When atomic N adsorbed on Ru(0001) precovered with 1.9 (EtCp) per nm² (1.59 nm² cell) is calculated with RPBE//rev-vdW-DF2 (remark: the same calculation in rev-vdW-DF2 missed its lab check on clean surfaces; the clean surface's cell may differ in width), the change in E_ads with respect to the pristine surface (positive = less strongly bound) is -0.08 eV.
When SiCl on Mo(110) with 14.3 preadsorbed Si atoms per nm² (1.12 nm² cell) is calculated with r²SCAN+rVV10//rev-vdW-DF2 (remark: the same calculation in rev-vdW-DF2 missed its lab check on clean surfaces; an adsorbed state may be short-lived), the change in E_ads with respect to the pristine surface (positive = less strongly bound) is 1.30 eV.